Calculated properties

- RuCo (#51): r2SCAN meta-GGA mean atomic volume 12.1 Å3/atom
- NaAg2AlCl6 (R3, rhombohedral), (10-10)-plane biaxial strain: +0.8%: r2SCAN meta-GGA mean atomic volume 22.4 Å3/atom